First-principles data

| formula | symmetry | system | theory | result |
|---|---|---|---|---|
| CaY2Au6 | No. 191 | Au-197 Mossbauer data | r²SCAN | quadrupole splitting (Au) 3.70 mm/s; field gradient Vzz (Au) 33.5 ×10²¹ V/m²; field gradient's asymmetry (Au) 0.50 |
| YAuOTe | No. 67 | Au-197 Mossbauer data | r²SCAN | quadrupole splitting (Au) -2.53 mm/s; field gradient Vzz (Au) -22.7 ×10²¹ V/m²; field gradient's asymmetry (Au) 0.56 |
| SrIr2Al3 | No. 63 | Ir-193 Mossbauer data | r²SCAN | quadrupole splitting (Ir) -4.84 mm/s; field gradient Vzz (Ir) -31.4 ×10²¹ V/m²; field gradient's asymmetry (Ir) 0.04 |
| AgAu2Cd4 | No. 166 | Au-197 Mossbauer data | r²SCAN | quadrupole splitting (Au) 0.07 mm/s; field gradient Vzz (Au) 0.69 ×10²¹ V/m²; field gradient's asymmetry (Au) 0.00 |